Computed values

Within a mean-field microkinetic model on r2SCAN+rVV10//rev-vdW-DF2 (worse than guessing on published processes), thermal ALD of CuAl2 on Al-terminated θ-CuAl2(001) from Cu(dmap)2, then Al(C2H5)3 (doses: 10 Pa for 2 s then 100 Pa for 10 s, with 5 s purges, dmap: 1-dimethylamino-2-propoxide) (remark: this model missed its lab check; the precursor already loosens a ligand as it lands; the model has no sink for the precursor's carbon, so any that stays limits growth; saturation is unsure, as dense layers rebuild the surface; no growth of CuAl2, with solid Al2O3 favoured; that may be false, as this functional puts deposition too far uphill) is found to have a net areal density of Al atoms added per cycle at 100 °C of 0.00 atoms/nm², a net areal density of Cu atoms added per cycle at 100 °C of 0.00 atoms/nm², a net areal density of Al atoms added per cycle at 300 °C of 0.00 atoms/nm² and a net areal density of Cu atoms added per cycle at 300 °C of 0.00 atoms/nm².
the thermal ALD cycle CoH(PF3)4 → purge → AlCl3 → purge → H2 → purge for CoAl on the Al/Co-terminated (110) surface of CoAl (doses: 10 Pa for 2 s then 100 Pa for 10 s then 100 Pa for 10 s, with 5 s purges) was studied in a mean-field microkinetic model on optB88-vdW//rev-vdW-DF2 (worse than guessing on published processes) (remark: this model missed its lab check; growth from the precursor alone may be false; no growth of CoAl, with solid Co2P favoured; that may be false, as this functional puts deposition too far uphill), where its net areal density of Al atoms added per cycle at 400 °C equals 0.010 atoms/nm² and its net areal density of Co atoms added per cycle at 400 °C equals 0.079 atoms/nm².
Within a mean-field microkinetic model on optB88-vdW//rev-vdW-DF2 (worse than guessing on published processes), thermal ALD of RuAl on Al-terminated RuAl(100) from Ru(Me-amd)2(CO)2, then Al(CH3)2Cl, then H2 (doses: 10 Pa for 2 s then 100 Pa for 10 s then 100 Pa for 10 s, with 5 s purges, Me-amd: N,N'-dimethylacetamidinate) (remark: this model missed its lab check; depends on steps whose barriers are unknown; growth from the precursor alone may be false; the precursor already loosens a ligand as it lands; the model has no sink for the precursor's carbon, so any that stays limits growth; no growth of RuAl, with solid C favoured; that may be false, as this functional puts deposition too far uphill) is found to have a net areal density of Al atoms added per cycle at 100 °C of 0.00 atoms/nm² and a net areal density of Ru atoms added per cycle at 100 °C of 0.00 atoms/nm².
the thermal ALD cycle RhF6 → purge → Al(CH3)2Cl → purge → H2 → purge for RhAl on the Al/Rh-terminated (110) surface of RhAl (doses: 10 Pa for 2 s then 100 Pa for 10 s then 100 Pa for 10 s, with 5 s purges) was studied in a mean-field microkinetic model on rev-vdW-DF2 (worse than guessing on published processes) (remark: this model missed its lab check; saturation is unsure, as dense layers rebuild the surface; by-products leave only because the model's crowding weakens their binding; self-limited growth; the cycles swing, perhaps falsely, and their mean is taken), where its net areal density of Al atoms added per cycle at 200 °C equals 0.57 atoms/nm² and its net areal density of Rh atoms added per cycle at 200 °C equals 0.80 atoms/nm².